Simulation summary

Ga2 La2 Sn1 (space group P4/mbm, No. 127) by DFT-r2SCAN => density of electronic states g(E) within roughly 0.4 eV on either side of the Fermi level 0.526 states/eV per atom
Hf5TaC4N2 (space group P-3m1) by HISS => density of electronic states g(E) within roughly 0.4 eV on either side of the Fermi level 0.147 states/eV per atom
NbRu2Al (space group Fm-3m), Sb substituting for Ru, 25% Sb by SCAN => density of electronic states g(E) within roughly 0.4 eV on either side of the Fermi level 0.421 states/eV per atom
Fe3Co3PdNi9 (space group Pm), neutral Fe-on-Ni antisite (site 6 of 9), 32-atom cell, from the pure elements by DFT-r2SCAN => defect formation enthalpy ΔH_f 0.10 eV
Al2 Cr1 Cu1 (space group P4/mmm, No. 123), neutral Al antisite on the Cr site (AlCr), 32-atom cell, from the pure elements by DFT-HSE06 (remark: doubtful: it includes the strain energy of another functional's geometry) => defect formation enthalpy ΔH_f 0.83 eV
NaLiPb2S3 (space group Cm) by DFT (LDA) => hole conductivity effective mass (directional harmonic mean) 1.191 mₑ
damiaoite (PtIn2), (311)-oriented surface, 5.8 Å film by N12 => work function Φ 3.97 eV
As1 Ca1 Ga1 O1 (space group P63mc, No. 186) by DFT-r2SCAN => hole conductivity effective mass (directional harmonic mean) 0.235 mₑ
WMoS2Se2, Cl substituting for S (next to 2 Mo and 1 W) in a sheet, 1 in 12 by vdW-DF-cx => theoretical largest gap near E_F 1.303 eV, theoretical energy separation between the highest filled and lowest empty states 0.000 eV
tetrataenite (FeNi), (110)-oriented surface, 7.0 Å film by PBEsol+SOC => work function Φ 4.73 eV
delafossite copper aluminum oxide (space group R-3m, No. 166), Be incorporated on the Al sublattice (BeAl), 1 in 7 by DFT-HSE06 (remark: doubtful: it includes the strain energy of another functional's geometry) => substitutional energy 3.50 eV
C3 Cr2 N3 Ti4 (space group P3m1, No. 156), neutral Cr antisite on the Ti site (CrTi) (site 4 of 4), 48-atom cell, from the pure elements by DFT-PBEsol (remark: doubtful) => defect formation enthalpy ΔH_f 2.13 eV